According to r²SCAN+rVV10, a cubic AlMn$_{8}$Nb$_{4}$Sn$_{3}$(310) slab in Pm$\bar{3}$m, cubic has a surface energy of 1.89 J/m2.
According to DFT (r2SCAN), a trigonal FeMn$_{3}$Te$_{6}$(0001) slab in P$\bar{3}$1c, trigonal has a surface energy of 0.33 J/m2.
At the DFT (r2SCAN) level, an orthorhombic NTi$_{3}$Zn(001) slab in Cmcm, orthorhombic shows a surface energy of 2.15 J/m2.
According to DFT (r2SCAN), a tetragonal GaNaS$_{2}$(211) slab in I$\bar{4}$2d, tetragonal has a surface energy of 0.54 J/m2.
At the DFT (r2SCAN) level, a monoclinic N$_{7}$NiTi$_{6}$(10$\bar{1}$) slab in C2/m, monoclinic shows a surface energy of 1.57 J/m2.
At the r²SCAN+U level, an orthorhombic MnO$_{3}$Te(110) slab in Pnma, orthorhombic shows a surface energy of 0.47 J/m2.
At the DFT (r2SCAN) level, an orthorhombic LuN$_{3}$Re(012) slab in Pnma, orthorhombic shows a surface energy of 1.42 J/m2.
According to r²SCAN+rVV10, an orthorhombic Hg$_{3}$K$_{4}$Na$_{2}$PbSn$_{2}$(100) slab in Cmcm, orthorhombic has a surface energy of 0.33 J/m2.
According to DFT (r2SCAN), the (10-10) surface of AlSiCN in P3m1 (remark: may be polar) has a surface energy of 2.79 J/m2.
At the DFT-PBEsol level, an orthorhombic AsNbSeTi(110) slab in Pmc2$_{1}$, orthorhombic shows a surface energy of 1.33 J/m2.
According to r²SCAN+rVV10, a monoclinic O$_{5}$PdTe$_{2}$(310) slab in C2/c, monoclinic has a surface energy of 0.48 J/m2.
According to DFT (r2SCAN), the (11-22) surface of LaCd2 in P6/mmm (remark: perhaps lowered by a distortion) has a surface energy of 0.81 J/m2.
At the DFT (r2SCAN) level, an orthorhombic CrNiSi$_{4}$Sm$_{2}$(011) slab in Pmmn, orthorhombic shows a surface energy of 1.49 J/m2.
At the DFT (r2SCAN) level, an orthorhombic AgBi$_{2}$Cd$_{2}$Na$_{3}$O(001) slab in Immm, orthorhombic shows a surface energy of 0.40 J/m2.
At the DFT (r2SCAN) level, a cubic CoO(100) slab in Fm$\bar{3}$m, cubic shows a surface energy of 0.96 J/m2.
According to DFT (r2SCAN), a trigonal Mn$_{11}$Nb$_{4}$V$_{3}$(0001) slab in P$\bar{3}$m1, trigonal has a surface energy of 2.12 J/m2.
According to DFT (r2SCAN), a tetragonal B$_{5}$Be$_{4}$H$_{24}$Li(211) slab in I$\bar{4}$, tetragonal (remark: perhaps lowered by a distortion) has a surface energy of 0.07 J/m2.
According to r²SCAN+U, a tetragonal Al$_{2}$B$_{4}$Mn$_{4}$O$_{12}$Pt(310) slab in I$\bar{4}$2m, tetragonal has a surface energy of 1.16 J/m2.
According to DFT (r2SCAN), a hexagonal NiPd$_{4}$Sr(11$\bar{2}$1) slab in P$\bar{6}$m2, hexagonal has a surface energy of 1.33 J/m2.
At the r²SCAN+rVV10 level, an orthorhombic AgBiCs$_{2}$(110) slab in Cmcm, orthorhombic shows a surface energy of 0.34 J/m2.
At the DFT (r2SCAN) level, a hexagonal BaCO$_{3}$(10$\bar{1}$0) slab in P$\bar{6}$2m, hexagonal shows a surface energy of 0.20 J/m2.
At the DFT-PBEsol level, a monoclinic Ca$_{6}$LiN$_{6}$Ni$_{5}$(100) slab in P2/m, monoclinic shows a surface energy of 1.51 J/m2.
According to r²SCAN+U, the (10-14) surface of LiFe3Pt2O9 in P63/mcm has a surface energy of 1.48 J/m2.
At the DFT (r2SCAN) level, a rhombohedral FeNaO$_{2}$(12$\bar{3}$2) slab in R32, rhombohedral (remark: may be polar) shows a surface energy of 0.80 J/m2.